Calculated properties

optB86b-vdW run on a parallel bilayer of WS2 sliding from AbA BcB to AbA CaC stacking, under a vertical pressure of 2 GPa, sites lettered from the bottom, anions in capitals (remark: the same calculation in r2SCAN+rVV10 missed its lab check; sensitive to the choice of valence shells) finished: shear soliton width (Frenkel-Kontorova model) = 3.23 nm
r²SCAN+rVV10 run on parallel-aligned MoSe2 bilayer undergoing in-plane interlayer translation from AbA BcB to AbA CaC registry, -2% in-plane biaxial strain, sites labeled bottom to top, uppercase for anions and lowercase for cations (remark: this method missed its lab check) finished: shear soliton width (Frenkel-Kontorova model) = 4.43 nm
r²SCAN+rVV10 run on a bilayer of WSSe (S-W-Se from the bottom) on WSSe (Se-W-S from the bottom) sliding from AbA BcB to AbA CaC stacking, sites lettered from the bottom, anions in capitals (remark: this method missed its lab check) finished: shear soliton width (Frenkel-Kontorova model) = 4.32 nm
DFT (LDA) run on parallel-aligned MoS2 bilayer undergoing in-plane interlayer translation from AbA BcB to AbA CaC registry, -2% in-plane biaxial strain, sites labeled bottom to top, uppercase for anions and lowercase for cations (remark: the same calculation in r2SCAN+rVV10 missed its lab check) finished: shear soliton width (Frenkel-Kontorova model) = 3.84 nm
rev-vdW-DF2 run on two-quintuple-layer α-In2Se3 slab (tetrahedral sides adjoining the van der Waals gap) during interlayer slip from AcBbA-BcCaB to AcBbA-CaAbC, +1% in-plane biaxial strain, sites labeled bottom to top, uppercase for anions and lowercase for cations (remark: the same calculation in r2SCAN+rVV10 missed its lab check; a layer's own planes slip at some shifts, so it may keep its form only by symmetry; sensitive to the choice of valence shells) finished: shear soliton width (Frenkel-Kontorova model) = 3.35 nm
DFT (LDA) run on antiparallel bilayer HfS2 sliding from AbC AcB to AbC BaC stacking, +2% in-plane biaxial strain, sites labeled bottom to top, uppercase for anions and lowercase for cations (remark: the same calculation in r2SCAN+rVV10 missed its lab check) finished: shear soliton width (Frenkel-Kontorova model) = 4.90 nm
DFT (LDA) run on antiparallel bilayer PtSe2 sliding from AbC AcB to AbC BaC stacking, P_⊥ = 1 GPa, sites bottom → top, anions uppercase (remark: the same calculation in r2SCAN+rVV10 missed its lab check) finished: shear soliton width (Frenkel-Kontorova model) = 2.18 nm
DFT (LDA) run on a parallel bilayer of H-MoTe2 sliding from AbA BcB to AbA CaC stacking, at +1% biaxial strain, sites lettered from the bottom, anions in capitals (remark: the same calculation in r2SCAN+rVV10 missed its lab check) finished: shear soliton width (Frenkel-Kontorova model) = 2.89 nm
optB86b-vdW run on bilayer of α-In2Se3-type Ga2S3 (fourfold side down) on α-In2Se3-type Ga2S3 (fourfold side up) sliding from AcBbA BcCaB to AcBbA CaAbC stacking, stacking listed bottom to top, anions in uppercase (remark: the same calculation in r2SCAN+rVV10 missed its lab check; sensitive to the choice of valence shells) finished: shear soliton width (Frenkel-Kontorova model) = 4.06 nm
r²SCAN+rVV10 run on parallel-aligned WSe2 bilayer undergoing in-plane interlayer translation from AbA BcB to AbA CaC registry, P_⊥ = 1 GPa, sites bottom → top, anions uppercase (remark: this method missed its lab check) finished: shear soliton width (Frenkel-Kontorova model) = 3.74 nm
DFT (LDA) run on antiparallel bilayer HfSe2 sliding from AbC AcB to AbC BaC stacking, P_⊥ = 4 GPa, sites bottom → top, anions uppercase (remark: the same calculation in r2SCAN+rVV10 missed its lab check) finished: shear soliton width (Frenkel-Kontorova model) = 2.68 nm
optB86b-vdW run on an antiparallel bilayer of PtS2 sliding from AbC AcB to AbC BaC stacking, under a vertical pressure of 8 GPa, sites lettered from the bottom, anions in capitals (remark: the same calculation in r2SCAN+rVV10 missed its lab check; sensitive to the choice of valence shells) finished: shear soliton width (Frenkel-Kontorova model) = 1.65 nm
optB86b-vdW run on parallel-stacked bilayer InSe switched from AbbA BccB to AbbA CaaC by interlayer sliding, P_⊥ = 2 GPa, sites bottom → top, anions uppercase (remark: the same calculation in r2SCAN+rVV10 missed its lab check; sensitive to the choice of valence shells) finished: shear soliton width (Frenkel-Kontorova model) = 2.27 nm
rev-vdW-DF2 run on parallel-stacked bilayer BN sliding from the Ab Bc to the Ab Ca configuration, P_⊥ = 4 GPa, sites bottom → top, anions uppercase (remark: the same calculation in r2SCAN+rVV10 missed its lab check; sensitive to the choice of valence shells) finished: shear soliton width (Frenkel-Kontorova model) = 4.74 nm
rev-vdW-DF2 run on antiparallel bilayer ZrSe2 sliding from AbC AcB to AbC BaC stacking, P_⊥ = 2 GPa, sites bottom → top, anions uppercase (remark: the same calculation in r2SCAN+rVV10 missed its lab check; sensitive to the choice of valence shells) finished: shear soliton width (Frenkel-Kontorova model) = 3.14 nm
rev-vdW-DF2 run on parallel bilayer of MoSi2N4 sliding from AbBcBbA BcCaCcB to AbBcBbA CaAbAaC stacking, stacking listed bottom to top, anions in uppercase (remark: the same calculation in r2SCAN+rVV10 missed its lab check; sensitive to the choice of valence shells) finished: shear soliton width (Frenkel-Kontorova model) = 7.35 nm